According to PBEsol, the band of the Si-O stretch of O bonded to C and Si (mixed with the motion of the slab's own bonds; O-C stretch of CH3 bonded to O; 8 modes per cell) on α-cristobalite SiO2(101) at a coverage of 4.9 OCH3 nm⁻² (1.6 nm² cell) has a mean length of the bonds involved in the stretch of 1.627 Å.